Formula	Space group	Theory	Calculated VBM–CBM gap [eV]	experiment
Bi2S3	C2/c, #15	M06-SX	1.81	Bi2S3 (Pnma): band gap = 1.3 eV (direct)